Formula & Space group & System & Functional & Remark & Softest optical mode frequency at q = 0 (negative if unstable) [1/cm] \\
\hline
Mg4AuAl & I422 & - & EAM (force field) & doubtful: it relaxed to a cell whose proportions differ from the given one's by over 8% & 77.96 \\
CaGa2S2Se2 & Cccm & on the lattice of SrGa2S2Se2 & HSE06 & - & 39.49 \\